Calculated properties

At the r2SCAN, intrinsic part, bands filled at 300 K level, Ir3Ge2 in Cmcm shows an unconventional spin Hall conductivity (r²SCAN, spin polarisation along the spin flow) of 221 ħ/e S/cm and an intrinsic spin Hall conductivity calculated with r²SCAN of 142 ħ/e S/cm.

According to HSE06 hybrid DFT, RbUO3 in Pm-3m (temperature: 300) has a fractional four-phonon scattering rate Γ_4/Γ_tot of heat-carrying phonons at 300 K from the HSE06 Boltzmann transport equation (BTE) of 9.7 % and a phonon mean free path at 50% cumulative lattice thermal conductivity at 300 K (BTE, HSE06) of 9.0 nm.